{"compound": "2H-tungsten disulphide", "space_group": "#194", "system": "nearest-neighbor C_S–C_S pair, 2H polytype, at the measured lattice, charge -1, D3h symmetry", "method": "RPBE", "bond length C-C (at the defect) [Å]": 1.780}
{"compound": "wurtzite AlN", "space_group": "P63mc", "system": "C on N's site next to C on N's site, charge +4, Cs symmetry", "method": "HSE06 at r²SCAN's lattice", "bond length C-C (at the defect) [Å]": 1.249}